We ran HSE06 on Cu2NiCa (space group R3m) and found that its electronic DOS in a window of about ±0.2 eV centered on the Fermi energy is 0.336 states/eV per atom and its average Fermi velocity is 7.465 10⁵ m/s.